First-principles data

We ran MACE-MPA-0 (machine-learned potential) on Hf3NbCN3 [P4/mmm] and found that its formation energy is -1.51 eV per atom.
When Hf8In [I4/mmm] is calculated with r2SCAN meta-GGA, the formation energy is -0.06 eV per atom.
We ran DFT (PBEsol) on Mg4Pt2GaSi [P-6m2] and found that its formation energy is -0.65 eV per atom.
We ran RPA@r2SCAN on VGaO2 [R-3m] (remark: doubtful: the cells may be in different spin or electronic states, so their differences needn't come from the stated change) and found that its formation energy is -1.83 eV per atom.
When Ti3InN2 [P63/mmc] is calculated with AM05 (remark: doubtful: it includes the strain energy of another functional's geometry), the formation energy is -1.39 eV per atom.
When Mn2FeC6As6 [P-31m] is calculated with DFT (PBEsol), the formation energy is 1.36 eV per atom.
We ran HSE06 hybrid DFT on CaPtN [P4/mmm] (remark: doubtful: it includes the strain energy of another functional's geometry) and found that its formation energy is -0.67 eV per atom.
We ran HSE06 hybrid DFT on NbIrLi [P-62m] (remark: doubtful: it includes the strain energy of another functional's geometry) and found that its formation energy is -0.26 eV per atom.
When Mg6RhAg [I4/mmm] is calculated with PET-OMat-S (machine-learned potential), the formation energy is -0.21 eV per atom.
When SnReS3Se [P3m1] is calculated with PET-OMat-S (machine-learned potential) (remark: doubtful: it includes the strain energy of another functional's geometry), the formation energy is -0.11 eV per atom.
We ran DFT (PBEsol) on GaRh3 [I4/mmm] and found that its formation energy is -0.33 eV per atom.
We ran DFT-LDA on Ti2SnSSe5 [P3m1] and found that its formation energy is -0.93 eV per atom.
When La3RuSb [Pm-3m] is calculated with HSE06 hybrid DFT, the formation energy is -0.66 eV per atom.
We ran SevenNet-l3i5 (machine-learned potential) on MgAuIn [F-43m] and found that its formation energy is -0.42 eV per atom.
When Ba4ZnBi5 [C2/m] is calculated with r2SCAN meta-GGA, the formation energy is -0.85 eV per atom.
We ran PET-OMat-S (machine-learned potential) on Zr2Ti2Pd3PtSi4 [Fmm2] and found that its formation energy is -0.76 eV per atom.
We ran r2SCAN meta-GGA on Sc2ZrPdCu2Al3 [Amm2] and found that its formation energy is -0.61 eV per atom.
We ran r2SCAN meta-GGA on AuGaSe2 [I-42d] and found that its formation energy is -0.38 eV per atom.
When Sc2GeTe [R3m] is calculated with HSE06 hybrid DFT, the formation energy is -1.12 eV per atom.
When barium zinc oxysulfide [Cmcm] is calculated with AM05, the formation energy is -1.88 eV per atom.
When KAgN2S6 [R3m] is calculated with DFT-LDA (remark: doubtful: it includes the strain energy of another functional's geometry), the formation energy is 0.16 eV per atom.
When AgAuPbO2 [C2/c] is calculated with r2SCAN meta-GGA, the formation energy is -0.61 eV per atom.
When Ti3Zn6Si2Ge [C2/m] is calculated with r2SCAN meta-GGA, the formation energy is -0.32 eV per atom.
We ran AM05 on HfSH2 [Pmn21] (remark: doubtful: it includes the strain energy of another functional's geometry) and found that its formation energy is -0.88 eV per atom.